Calculated properties

DFT (PBEsol) predicts that Pca2₁ ZrO2 with Lu on 3.12% and Ta on 3.12% of the cation sites (fully relaxed, single Zr30LuTaO64 SQS) has a mean static dielectric constant at fixed strain of 26.4, a static dielectric tensor component ε11 at fixed strain, with 1 along the long axis a of 22.8, an ε22^S (static) of 29.0 and an ε33^S (static, polar axis c) of 27.3. r2SCAN+rVV10 predicts that m-phase HfO2 (P21/c) containing aluminum at 6.25% and tantalum at 6.25% of all cations (in-plane lattice fixed to the polar phase's (001) plane at -2% biaxial strain, most stable orientation of this phase, one Hf28Al2Ta2O64 special quasirandom structure) (remark: not checked against measurements) has a mean static dielectric constant at fixed strain of 17.3, an ε⊥ at constant strain (long axis ∥ film normal, twofold axis in the film plane) of 14.9, an orientationally averaged ε∞ of 4.62, a smallest principal value of εr^S (static) of 14.5, a median principal value of the static relative permittivity tensor, constant strain of 18.6 and a highest principal static k value at fixed strain of 18.9.